Calculated properties

LDA predicts that ZrTa3C4 (space group I4/mmm) has a net magnetic moment μ of 0.0 μB per atom.

r2SCAN predicts that the (332) face of hafnium zirconium nitride Hf₃Zr₆N (space group Cmc2₁, orthorhombic) has a surface formation energy of 2.0 J/m2.

r2SCAN+U predicts that NiIrO4 (space group Cmmm) has a compression modulus of 191 GPa.

DD-r2SCANH with spin-orbit coupling predicts that the indium gallium aluminum oxide InGaAl₂O₆ (space group Pna2₁, orthorhombic) has a calculated energy band gap of 6.2 eV.

the study of a defect (r2SCAN, against HSE06's band edges) predicts that interstitial S in Sr3MoO6 (space group R-3) has a defect formation energy (DFE) with EF at the center of the band gap, under defect-favoring growth conditions of 1.81 eV and a ΔEf of the interstitial (EF at mid-gap, μ of the pure element) of 0.43 eV.

DD-RSH-CAM with spin-orbit coupling predicts that 1:2 ordered perovskite Ba₃CaNb₂O₉ has a calculated energy band gap of 5.4 eV.

r2SCAN predicts that ordered Sr₀.₂Ca₀.₈O (space group C2/m, monoclinic) has a theoretical density of 3.77 g/cc, an E_compound − E_competing phases of 20 meV/atom and an atomization energy per atom of 5.58 eV per atom.

r2SCAN predicts that Ba₂MgAsP (space group Cmc2₁, orthorhombic) has a net magnetic moment μ of 0.0 μB per atom.